Computed values

Calculations on GdYO$_3$ [Pnma] with HSE06 yield a calculated smallest valence-to-conduction band separation at the same k-point of 5.71 eV.
Calculations on AuGaS$_2$ [Cc] with r2SCAN shifted to the HSE06 gap yield a refractive index in the long-wavelength limit of 2.60, an ion-clamped dielectric constant of 6.76, a refractive index n (λ = 589 nm) of 2.79, a long-wavelength birefringence of 0.133, a Δn at 589 nm of 0.111 and a direct optical absorption onset E$_{onset}$ at 1 μm⁻¹ of 2.83 eV.
With HSE06, we obtain for K2Cd2(SO4)3 [P212121] a calculated smallest valence-to-conduction band separation at the same k-point of 5.90 eV and a calculated electronic band gap E$_g$ with SOC included of 5.90 eV.
Calculations on Zr$_6$Co$_2$In [Immm] with r²SCAN yield an orbital-resolved DOS at E$_F$ for Zr 4d (eV⁻¹ per Zr atom) of 0.94, an orbital-resolved DOS at E$_F$ for Co 3d (eV⁻¹ per Co atom) of 0.48, an orbital-resolved DOS at E$_F$ for In 5s (eV⁻¹ per In atom) of 0.014 and an orbital-resolved DOS at E$_F$ for In 5p (eV⁻¹ per In atom) of 0.21.
With r2SCAN+rVV10, we obtain for Ba$_2$La$_2$Bi$_2$P [I4/mmm] a phosphorus electric field gradient (V$_{zz}$) of 4.17 ×10²¹ V/m² and an EFG asymmetry parameter η at the P site of 0.00.
Calculations on CsUBS$_4$ [P2$_1$/m] with r²SCAN yield a mean Bader charge on cesium atoms of 0.84 e, a mean Bader charge on uranium atoms of 2.15 e, a mean Bader charge on boron atoms of 1.56 e and a mean Bader charge on sulfur atoms of -1.14 e.
With r²SCAN, we obtain for Ni$_6$GeAs [P4/mmm] a reflectance (λ = 450 nm) of 56 %, a reflectance (λ = 550 nm) of 66 %, a reflectance (λ = 633 nm) of 71 % and a reflectance (λ = 650 nm) of 72 %.
With r2SCAN+rVV10, we obtain for NaZn2GaBr6 [C2/c] a Br 4p-band center vs. VBM (occupied states) of -2.64 eV.
With r2SCAN+SOC, we obtain for TlGeBr2Cl [Cm] a valence-band spin splitting of 2 meV, a linear spin-splitting coefficient for holes of 0.22 eV Å, a magnitude of the conduction-band spin splitting of 25 meV and a spin-splitting strength α in the conduction band of 0.76 eV Å.
Calculations on Ti$_2$IrPt [P4/mmm] with r²SCAN yield a mean atomic volume of 15.1 Å^3/atom.
Calculations on Y$_4$PdZn$_3$ [P4/mmm] with r²SCAN yield a mean Bader charge on yttrium atoms of 1.52 e, a mean Bader charge on palladium atoms of -1.79 e and a mean Bader charge on zinc atoms of -1.43 e.
Calculations on La$_4$Ge$_2$Sb [I$\bar{4}$2d] with r²SCAN yield a calculated band gap of 0.00 eV.